Computed values

r²SCAN predicts that a Zn atom (bonded to 4 O at 1.93 to 2.10 Å) in low-density a-InGaZnO4 model with ρ = 5.53 g·cm⁻³ (defect-free quenched configuration #3) (remark: such values missed their lab check; a learned potential made the glass) has a quadrupole coupling C_Q of ⁶⁷Zn of 21.2 MHz and a field-gradient asymmetry η of 0.33.